Simulation summary

With HSE06, we obtain for the tetragonal BaZnTiSe₄ (100) surface [P4/nbm, #125] (4.1 Å thin film) a surface formation energy of 0.21 J m-2.

Calculations on the monoclinic Y₅ZrSb₆ (010) surface [C2/m, #12] (6.4 Å thin film) with rev-vdW-DF2 (remark: doubtful: it includes the strain energy of another functional's geometry) yield a surface formation energy of 1.25 J m-2.

Calculations on the β-molybdenum monoboride (100) surface (9.4 Å thin film) with r²SCAN yield a surface formation energy of 3.87 J m-2.

Calculations on the monoclinic VTaC₂ (100) surface [C2/m, #12] (19.4 Å thin film) with HSE06 (remark: doubtful: it includes the strain energy of another functional's geometry) yield a surface formation energy of 1.47 J m-2.

With HISS, we obtain for the hexagonal Ni₅Al (101̄0) surface [P6̄2m, #189] (3.7 Å thin film) (remark: doubtful: it includes the strain energy of another functional's geometry) a surface formation energy of 1.47 J m-2.

Calculations on the tetragonal In₄SbTe₃ (100) surface [I4/mmm, #139] (6.1 Å thin film) with r2SCAN+SOC (remark: doubtful: it includes the strain energy of another functional's geometry) yield a surface formation energy of 0.17 J m-2.

With PBEsol, we obtain for the tetragonal Pt₄Cu₃ (100) surface [I4/mmm, #139] (5.4 Å thin film) a surface formation energy of 1.96 J m-2.

With HSE06, we obtain for the hexagonal SrPd₂In (101̄0) surface [P6₃/mmc, #194] (4.0 Å thin film) (remark: doubtful: it includes the strain energy of another functional's geometry) a surface formation energy of 1.05 J m-2.

With PBEsol, we obtain for the monoclinic Mg₂PtAg₃O₆ (010) surface [C2/m, #12] (13.8 Å thin film) a surface formation energy of 0.92 J m-2.

Calculations on the hexagonal CaCuAs (112̄0) surface [P6̄m2, #187] (10.2 Å thin film) with PBEsol yield a surface formation energy of 1.15 J m-2.

Calculations on the hexagonal CaNiSi₂ (112̄0) surface [P6₃/mmc, #194] (9.6 Å thin film) with r²SCAN yield a surface formation energy of 1.16 J m-2.

Calculations on the tetragonal Ti₂Ag₅ (110) surface [I4/mmm, #139] (4.1 Å thin film) with WC (remark: doubtful: it includes the strain energy of another functional's geometry) yield a surface formation energy of 1.58 J m-2.